Simulation summary

When N on Si's site in beta-Si3N4 [P63/m] (charge +1, atom: Si with 4 N at 1.72 to 1.80 Å, 2.9 Å from the defect) is calculated with r2SCAN, the Bader charge of Si (ground state) is 3.07 e and the change in the Bader charge of Si (from the perfect crystal) is -0.01 e. When the midpoint of the slip by 1/6[11-2] on (111) in a random fcc Ag0.833Mg0.167 alloy (without segregation) is calculated with r2SCAN (remark: rough), the expansion normal to the fault is 0.07 Å. When substitutional Sn on the Si site (Sn_Si) in low quartz (SiO2) (overall spin moment 0 μB when the defect charge is 0, 1 μB when it is -1) is calculated with r2SCAN + one-dimensional multiphonon theory with HSE06 coupling (remark: the same atoms are lower as another defect; one vibration describes it poorly; near or past the s-wave limit, so it only shows fast capture; such values missed their lab check badly, and real capture can be far faster), the direct multiphonon capture cross-section at 300 K (electron capture at charge 0) is 6.8e-13 cm². We ran r2SCAN on r2SCAN+rVV10 geometries on a substrate-free ZrO2 film with a thickness of 2 cation layers, cut parallel to the (100) plane of the polar Pca21 crystal (without surface passivation, polar axis along [001]) (remark: not checked against measurements; the film left that phase as it relaxed, and what it became depends on the search) and found that its excess energy per surface area (mean of both faces, relative to the crystal) is 1.328 J/m², its energy relative to the bulk monoclinic (P21/c) phase is 1116.4 meV per cation and its magnitude of the difference between its faces' vacuum levels is 0.00 eV. When a-InGaZnO (In:Ga:Zn = 3:1:2) with one O atom replaced by N (original O coordination: 1 Ga at 1.85 Å, 2 Zn at 2.02 and 2.05 Å, 1 In at 2.11 Å, electron chemical potential at the CBM, referred to half a molecule each of N2 and O2) is calculated with DD-PBE0 (remark: a learned potential made the glass; not checked against measurements, and a related check on crystals missed; a single hole may be bound too weakly; one site in one model), the formation energy (charge 0) is 4.92 eV. We ran r2SCAN-D4//ωB97X-D3(BJ) on the gas-phase dissociative ionization e⁻ + PMe2(NHMe) → PMe2⁺ + NHMe + 2 e⁻ (remark: not checked against measurements) and found that its thermochemical threshold energy at 0 K is 10.93 eV. We ran vdW-DF2 on CO adsorbate on the clean (0001) surface of ruthenium (undissociated, 0.99 molecules/nm²) (remark: the same calculation in r2SCAN+rVV10 missed its lab check) and found that its adsorption energy (negative if bound) is -1.57 eV. We ran ωB97X-D3(BJ) on the gas-phase protolysis Ru(C2H5)Cp(CO)2 + CH3OH → Ru(CH3O)Cp(CO)2 + C2H6 and found that its Ru-C distance (reacting bond in the first reactant) is 2.13 Å, its Ru-C Mayer bond order (reacting bond in the first reactant) is 0.91, its Hirshfeld charge on the Ru in the first reactant is 0.33 e, its H-O distance (reacting bond in the second reactant) is 0.96 Å and its H-O Mayer bond order (reacting bond in the second reactant) is 0.98. When the gas-phase reaction NH3 → NH2 + H is calculated with optB88-vdW//PBE0-D3(BJ) (remark: not checked against measurements), the reaction enthalpy at 298 K is 443.2 kJ/mol. We ran HSE06-D3(BJ)//r2SCAN+rVV10 on the reaction Sr* + 2 F* + Zn(C2H5)2(g) → Sr vacancy + SrF(C2H5)(g) + ZnF(C2H5)(g) at a top Sr atom (originally bonded to 7 F) on SrF2(111) (1.29 nm² cell) (remark: r2SCAN+rVV10 missed its lab check on which materials etch) and found that its overall reaction energy per atom removed is 8.25 eV. We ran PBEsol on r2SCAN geometries on slip by 1/3[1-100] on (0001) in Hf [P63/mmc] (under 3% tensile strain along the plane's normal, counting the work against that constant stress) (remark: not checked against measurements) and found that its unstable stacking fault energy (relaxed only along the normal) is 383 mJ/m² and its fault energy after the whole slip (relaxed only along the normal) is 281 mJ/m². We ran LDA on the anatase polymorph of TiO2 with 2 O-site vacancies and substitution of 4 Ti by In per 8 formula units (lowest-energy config. found, stress σ = 0) (remark: the same calculation in r2SCAN+rVV10 missed its lab check; the rutile cell is probably only metastable; the anatase cell is partly reconstructed; these methods wrongly put other TiO2 phases below rutile) and found that its energy relative to the rutile phase is -261.6 meV per formula unit.